| crystal | case | theory | remark | result |
|---|---|---|---|---|
| m-ZrO₂ (110) slab in vacuum (P21/c, 8 cation layers) | with 1 adsorbed NH₃ per face in a 39 Å² surface unit cell | r2SCAN+rVV10 | not checked against measurements | mean cation Bader charge in cation layer 1 (counted from the surface, mean of both faces) 2.60 e; mean cation Bader charge in cation layer 2 (counted from the surface, mean of both faces) 2.66 e; mean cation Bader charge in cation layer 3 (counted from the surface, mean of both faces) 2.67 e; mean cation Bader charge in cation layer 4 (counted from the surface, mean of both faces) 2.67 e |
| an isolated pair of neutral Li and Ar atoms | lowest electronic state found, relative to the separate atoms | scalar-relativistic r2SCAN | not checked against measurements | interaction energy (0.6 Å apart) 111.1 eV; interaction energy (0.7 Å apart) 74.27 eV; interaction energy (0.8 Å apart) 52.34 eV; interaction energy (0.9 Å apart) 37.17 eV; interaction energy (1 Å apart) 25.97 eV; interaction energy (1.1 Å apart) 17.82 eV |